DFT results

Within r²SCAN on r²SCAN+rVV10 geometries, one triplet O2 molecule in Si36N22C28H54 model of a-SiCN:H at 39 at% H (one cell's bottleneck, ring composition 13 Si, 10 C, 3 N, center 1.84 Å from the nearest unperturbed host atom, shortest guest–host distance 2.18 Å (O–H)) (remark: not checked against measurements; the glass is a bond-switching model; the search can miss sites where the gas takes an electron or reacts) is found to have a permeation activation energy EP (maximum along the most favorable pathway through the glass, measured from the free gas) of 0.45 eV and a migration barrier from the lowest-energy site to the highest saddle point on the most favorable path through the glass of 0.53 eV.
Within rev-vdW-DF2 on r²SCAN+rVV10 geometries, one triplet O2 molecule in organosilicate glass (SiCOH) with CH3/Si = 2/3 (Si27C18O45H54 model) (at the bottleneck in one periodic cell, closest contact 2.31 Å between O of the gas and H of the glass, opening centred 1.9 Å from the nearest atom of the undisturbed structure) (remark: not checked against measurements; the glass is a bond-switching model; the search can miss sites where the gas takes an electron or reacts; the gas only turns or shifts at the saddle; the top is approximate, as no saddle converged) is found to have a permeation activation energy EP (maximum along the most favorable pathway through the glass, measured from the free gas) of 0.17 eV and a migration barrier from the lowest-energy site to the highest saddle point on the most favorable path through the glass of 0.40 eV.
One H2O molecule in H-containing amorphous SiOCN (11 at.% H, simulated as Si40O40N18C10H14) (single-cell bottleneck in a ring containing 7 silicon, 2 nitrogen and 5 oxygen atoms, center-to-nearest-atom distance 1.33 Å in the pristine glass, closest approach 1.40 Å between H and O) was studied in r²SCAN on r²SCAN+rVV10 geometries (remark: not checked against measurements; the glass is a bond-switching model; for the intact gas, which may also react with the glass), where its permeation activation energy EP (maximum along the most favorable pathway through the glass, measured from the free gas) equals 0.85 eV and its migration barrier from the lowest-energy site to the highest saddle point on the most favorable path through the glass equals 1.32 eV.
Within PBE0-D3(BJ) on r²SCAN+rVV10 geometries, one H2 molecule in InGaZnO4 (amorphous) (single-cell bottleneck in a ring containing 3 gallium, 1 indium and 4 oxygen atoms, center-to-nearest-atom distance 1.88 Å in the pristine glass, closest approach 1.95 Å between H and O) (remark: not checked against measurements; a learned potential made the glass; for the intact gas, which may also react with the glass) is found to have a permeation activation energy EP (maximum along the most favorable pathway through the glass, measured from the free gas) of 1.64 eV and a migration barrier from the lowest-energy site to the highest saddle point on the most favorable path through the glass of 1.76 eV.